Simulation summary

Q: What does DFT (PBEsol) give for Cs2SnBr2Cl4 (No. 139) (remark: doubtful: the cell and its end members may not have kept one structure)?
A: The mixing energy relative to Cs2SnCl6 and Cs2SnBr6 in the Fm-3m structure is 3.386 meV atom⁻¹.